DFT (r2SCAN) run on Ho2Al3Si2(010) (C2/m), terminated by Ho2Al3Si2 over Ho2Al3Si2 finished: direction-averaged surface stress (tensile positive) = 2.3 N/m
DD-RSH-CAM run on NdMoO4Br (P-1), O monovacancy, 2i Wyckoff site with reduced coordinates (0.18, 0.51, 0.46) (remark: 4f levels left out) finished: (+2/+1) level relative to the valence band maximum = 1.69 eV, (+2/+1) level's depth below the conduction band minimum = 2.61 eV
hybrid DFT (HSE06) run on zircon ThGeO4(101), terminated by Th over 2 O, from the bulk band edges finished: ionization energy = 6.03 eV
hybrid DFT (HSE06) run on AgC6F5 (Cmcm), S atom occupying a F lattice site, Wyckoff site 8g, x = 0.24, y = 0.4, z = 0.25 finished: acceptor ionization energy (0/−1) = 1.80 eV, (0/−1) level's depth below the conduction band minimum = 2.19 eV
DFT (r2SCAN) run on Ba2YNbO6(111) (Fm-3m), terminated by a half layer of Y over BaO3 finished: E_CBM − ESS (lowest unoccupied surface state) = 1.46 eV, direction-averaged surface stress (tensile positive) = 0.3 N/m
DFT (r2SCAN) run on HfZrO4 (Pc), complex of a La atom occupying a Hf lattice site and a Si atom occupying a Hf lattice site, atomically ordered alloy (remark: some electrons of La_Hf–Si_Hf(-3) may be the host's own; some electrons of Si_Hf(-2) may be the host's own) finished: association energy for (La_Hf–Si_Hf)^{-3} formed from La_Hf^{-1} + Si_Hf^{-2} (positive means attraction) = 0.00 eV
r²SCAN with HSE06 band edges run on Sr6Al7O16F (I-42d), native F interstitial (remark: further charges may be stable) finished: number of unpaired electrons per defect of charge 0 = 1, number of unpaired electrons per defect of charge -1 = 0.00
DFT (r2SCAN) run on Cu3Au-type MnZn3(111), terminated by MnZn3 over MnZn3 finished: direction-averaged surface stress (tensile positive) = 1.9 N/m
r²SCAN+U run on NiSeO3 (Pnma) finished: cell volume per atom = 11.0 Å³/atom
r²SCAN with HSE06 band edges run on diamond (C), Sb on a lattice site, growth conditions giving the lowest defect formation energy (remark: further charges may be stable) finished: defect formation energy of the +1 charge state for EF at the valence band edge = 12.39 eV, defect formation energy of the 0 charge state for EF at the valence band edge = 17.45 eV
r²SCAN with HSE06 band edges run on Sn2O(SO4) (P-42_1c), Mn atom occupying a Sn lattice site, site multiplicity 8, Wyckoff letter e, coordinates 0.01 0.16 0.13 finished: number of unpaired electrons per defect of charge +1 = 4, number of unpaired electrons per defect of charge 0 = 5, number of unpaired electrons per defect of charge -3 = 4
hybrid DFT (HSE06) run on Ag2Ga2TeSe3 (C2), (20-1) surface, ending in Se over Ga, from the bulk band edges finished: conduction band minimum below the vacuum level = 4.49 eV